DFT results

Q: What does HSE06 on r2SCAN+rVV10 geometries give for polar orthorhombic (Pca21) HfO2 with Ce on 12.5% of the cation sites, with the dopants clustered on neighbouring sites (stress-free, Hf28Ce4O64 cell, uniform polarization reversal with oxygen crossing the cation planes, through Pbcm)?
A: The calculated bandgap energy (at the transition state) is 3.81 eV.

Task: estimate the RPBE on rescaled r2SCAN geometries result for a H interstitial defect in ruthenium dioxide (space group P4$_{2}$/mnm, no. 136) (H$_{2}$ partial pressure of 1 bar, provided no compound precipitates) (remark: not checked against measurements; run without spin, though r2SCAN would give the crystal moments).
Answer: log₁₀ c$_{eq}$ (dissolved H atoms per host atom, T = 100 °C) -4.6, log₁₀ c$_{eq}$ (dissolved H atoms per host atom, T = 400 °C) -4.1 and log₁₀ c$_{eq}$ (dissolved H atoms per host atom, T = 800 °C) -3.9

Task: estimate the DFT (PBEsol) result for tantalum incorporated on the ruthenium sublattice at the Σ5 (310) symmetric tilt grain boundary about [001] in CsCl-type RuAl (with 1.18 solute atoms per square nanometre) (remark: not checked against measurements).
Answer: E$_{seg}$ at the most stable site vs. the same site type in bulk RuAl (negative if bound) -1.44 eV

Task: estimate the ωB97X-D3(BJ) result for gaseous HfCl4(AsH3)⁻ (doublet, anion of: (arsine)tetrachlorohafnium).
Answer: zero point energy (ZPE) 0.776 eV

Task: estimate the HSE06 ΔSCF on r2SCAN+rVV10 geometries result for an F atom (bonded to Cl, and to Hf of the surface) of intact adsorbed ClF3 on amorphous HfO$_{2}$ surface at a coverage of 6.7 OH per nm² (adsorbed at an areal density of 0.84/nm²) (remark: not checked against measurements; one small patch, and a learned potential made the glass; at best metastable, as a reacted form is lower; less sure, as electrons probably drifted into a level that the hole pulls down).
Answer: F 1s BE relative to that of F bound to Cl in ClF$_{3}$ vapor (1.71 Å from the adjacent heavy atom) -3.24 eV

Q: What does r2SCAN+rVV10 give for tetrakis(dimethylamido)molybdenum adsorbed on a full inhibitor layer of acetylacetone (enol) (bound by Hacac + OH* → C5H7O2* + H2O; 3.6 per nm²) on a-Al$_{2}$O$_{3}$ with a surface OH coverage of 7.2 per nm² (simulation cell cross-section 1.11 nm²) (remark: one patch of a glass that a learned potential made; the slab has a lower form)?
A: The shortest H(molecule)–H(inhibitor) distance is 2.20 Å, the vertical distance of the precursor's Mo above the undisturbed layer's highest heavy atom is 3.1 Å and the Bader charge of the adsorbate is 0.00 e.

Task: estimate the r2SCAN+rVV10 result for the reaction Si-H + HF → Si-F + H2 of one molecule with one Si-H bond in a-SiC:H with 42 at.% H (modeled as Si$_{40}$C$_{44}$H$_{60}$) (at one 1.49 Å bond picked for a low transition state, with the attacked Si bonded to H at 1.49, C at 1.85, C at 1.93 and C at 1.97 Å, and the leaving H to 1 Si, in the product) (remark: the glass is a bond-switching model).
Answer: net charge on the attacked Si by Bader partitioning 2.84 e and Bader charge of the fluorine from the molecule -0.88 e

Task: estimate the r2SCAN-D4//ωB97X-D3(BJ) result for the gas-phase dissociative electron attachment e⁻ + CF3NF2 → CF3⁻ + NF2 (parent molecule: pentafluoromethylamine) (remark: not checked against measurements).
Answer: thermodynamic threshold (T = 0 K) 0.85 eV